DFT results

B2GP-PLYP-D3(BJ)//ωB97X-D3(BJ) run on gas-phase dissociative electron attachment e⁻ + SeHMe → SeH + CH3⁻ (remark: not checked against measurements) finished: thermodynamic threshold (T = 0 K) = 2.62 eV